{"compound": "HfNb₂", "space_group": "P3̄m1", "system": "(112̄0) surface, 9.4 Å film", "method": "PET-OMAD-S (machine-learned potential)", "surface energy per unit area [J/m2]": 1.84}